Computed values

crystal & space group & system & theory & remark & result \\
\hline
diamond cubic Si & - & interstitial As (As_i), charge +1, no free-carrier scattering & PBEsol (partly with r2SCAN force constants) + T-matrix and Boltzmann transport & the same calculation in r2SCAN missed its lab check on dopants that give free carriers; rough, as it's largely extrapolated to long waves; from a small supercell, whose images affect the defect strongly & κ_lat(300 K) at a defect concentration of 1×10²¹ cm⁻³ 19.0 W m⁻¹ K⁻¹ \\
individual Rh atom on the (100) surface of Ir & - & - & r2SCAN+rVV10 & - & exchange-reaction energy with a surface atom 0.464 eV \\
Cu & Fm-3m & cleavage fracture on a (111) plane decorated with Ga_Cu substitutional defects, 4.52 Ga per nm² or 1 per 4 primitive cells of the plane, neutral cell, cut between atomic planes 2.06 Å apart & RPBE on rescaled r2SCAN geometries & not checked against measurements & rigid ΔW_sep per Ga atom (doped minus pure crystal) -0.39 eV; maximum traction under rigid separation (estimated at the r2SCAN peak-traction opening) 15.7 GPa; relative change in maximum cleavage stress with respect to the pristine crystal, estimated at the separation where the r²SCAN traction peaks -9.7 % \\
InGaZnO4 in a low-density amorphous state at 5.53 g/cm³ & - & Zn atom (bonded to 4 O at 1.88 to 2.02 Å), defect-free, quenched sample 6 & r2SCAN with semicore states & such values missed their lab check; a learned potential made the glass & C_Q (e²qQ/h) of ⁶⁷Zn 25.7 MHz \\
surface reaction CHCHCHCHC_ads → CCHCHCHC_ads + H_ads on single-crystal Ru(10-15) & - & - & harmonic transition-state theory on r2SCAN+rVV10//rev-vdW-DF2 & the same calculation in rev-vdW-DF2 missed its lab check on barriers & log10 of the reverse rate constant in s⁻¹ at 300 °C, per site at unit coverages 5.7 \\
W (110), bare & - & reaction [CH2O]* + Hf(MeCp)2Me(OMe) → Me* + [CH2O]Hf(MeCp)2(OMe)* (Hf(MeCp)2Me(OMe) = methoxo(methyl)bis(methylcyclopentadienyl)hafnium) at a full inhibitor layer of trimethoxy(propyl)silane (bound by Si(nPr)(OMe)3 → SiC5H13O2* + CH2O* + ½ H2; 2.0 per nm²), 1.48 nm² cell & optB88-vdW//r2SCAN+rVV10 & not checked against measurements; from a constrained structure, not a true saddle & transition-state energy relative to the separated reactants 0.75 eV; activation energy from the adsorbed state 2.13 eV \\
Gd-doped, O-deficient anatase TiO2 (2 Gd_Ti + 1 V_O in 12 f.u.) & - & lowest arrangement found, stress-free, space group P1, the ideal anatase cell's axes a ≤ b & LDA & not checked against measurements; the anatase cell is partly reconstructed & a-axis lattice constant 3.576 Å; length of lattice vector b 3.588 Å; length of lattice vector c 10.658 Å; cell volume divided by the number of formula units 33.22 Å3; largest cell-angle deviation Δθ_max from 90° 12.9 degrees \\
a-In-Zn-O (cation ratio In:Zn = 2:1) & - & In atom (neighbours O at 2.13, 2.16, 2.18, 2.27, 2.28 and 2.31 Å; nearest metal Zn at 3.08 Å; 5.89 Å from the defect) at an O vacancy (charge +1; the missing O was bonded to 2 In and 1 Zn; nearest metals Zn at 2.0 Å, In at 2.0 Å, In at 2.0 Å, In at 3.6 Å and Zn at 3.6 Å) & r²SCAN & a learned potential made the glass; the structure isn't a minimum in HSE06; it may ionize in a larger cell; this form is never the stable one in HSE06 & site-projected s spin magnetisation (PAW sphere) 0.002 electrons; p-orbital spin population in the atom's PAW sphere 0.001 electrons; local d spin magnetization in the PAW sphere 0.001 electrons \\
GaAs(100)-(2×2), ending in As dimers with one H each & - & etch step *AsH + HF(g) → F (on 2 Ga) + *AsH-H (HF splitting its H-F bond), 1.28 nm² cell & ωB97M-V//r2SCAN+rVV10 & not checked against measurements & activation barrier relative to the adsorbed state 1.01 eV; transition-state energy relative to the separated reactants 0.72 eV; reverse activation barrier, Ea,rev 0.95 eV \\
monoclinic O2Zr & - & Al dopant on a Zr site (Al_Zr), charge -1, no free-carrier scattering, 1e20 defects/cm³ & HSE06 (partly with r2SCAN force constants) + T-matrix and Boltzmann transport & the same calculation in r2SCAN missed its lab check on dopants that give free carriers; the defect's scattering is probably a little low; the host's anharmonic force constants fit less well than usual & average rate of phonon scattering by defects at 1.5 THz 2.1 ns⁻¹; average rate of phonon scattering by defects at 2 THz 7.1 ns⁻¹; average rate of phonon scattering by defects at 3 THz 51 ns⁻¹; average rate of phonon scattering by defects at 4 THz 100 ns⁻¹; average rate of phonon scattering by defects at 6 THz 95 ns⁻¹; average rate of phonon scattering by defects at 8 THz 130 ns⁻¹ \\
gas-phase ion-pair process e⁻ + SnCl2(OH)2 → SnCl2(OH)⁺ + OH⁻ + e⁻ & - & - & PBE0-D3(BJ)//ωB97X-D3(BJ) & not checked against measurements & 0 K thermochemical limit for the reaction 10.42 eV \\
gas-phase reaction WO2(OMe)2 → WO2(OMe) + OMe & - & - & ωB97M(2)//PBE0-D3(BJ) & not checked against measurements & bond dissociation energy at 298 K (as an enthalpy) 445.1 kJ mol⁻¹ \\
3-atom Ru nucleus on a substrate-free MoS2 monolayer with one S vacancy for every 16 top S sites & - & lowest form found, unreacted with the surface & GGA-PBEsol & the same calculation in r2SCAN+rVV10 missed its lab check; each separated part has a vacancy of its own & per-atom dissociation energy of the supported cluster into isolated adatoms -0.01 eV; dissociation energy for loss of one atom as an isolated adatom 0.10 eV \\
La-doped wurtzite Al0.67Sc0.33N with La on 8.33% of cation sites & - & (0001) film at 0% biaxial strain, one quasi-random Al28Sc16La4N48 cell, uniform polarization reversal through the layered hexagonal structure & r2SCAN+rVV10 & not checked against measurements & energy barrier for polarization reversal 307.3 meV per formula unit; energy of the polarization-reversed state with respect to the starting state, for a fixed dopant arrangement 11.4 meV per formula unit; Ps = ΔP/2 along the c axis 104.4 μC cm⁻² \\
wurtzite AlN co-doped with Mg (8.33% of cation sites) and Hf (8.33% of cation sites) & - & (0001) film at +2% biaxial strain, one quasi-random Al40Mg4Hf4N48 cell & r²SCAN & not checked against measurements & √(C33^D/ρ) 8.75 km/s \\
initially bare rutile-phase TiO2(110) with O replaced by F (2 F per O) at an areal density of 7.8 O nm⁻² & - & reaction O(surface) + 2 HF(g) → 2 F(surface) + H2O(g), 1.15 nm² cell & HSE06//r2SCAN+rVV10 & not checked against measurements; a rebuilt layer, which a real surface needn't reach; sensitive to the slab's thickness & mean reaction energy between zero coverage and this coverage -1.19 eV; mean energy of reaction for raising the coverage from 5.2 per nm² to this value -1.02 eV \\